{"formula": "H-terminated Ge(110) (one H per top Ge atom) with 6.6 H per nm² replaced by Cl", "case": "1.36 nm² cell", "xc": "r2SCAN+rVV10", "remark": "from a provisional projection", "mean ICOHP of the intact Ge–Ge back bonds before modification, for surface Ge bonded to 1 Cl of the added atoms [eV]": -5.32, "average back-bond ICOHP to Ge after surface modification (unbroken bonds, surface Ge with 1 added Cl) [eV]": -5.33}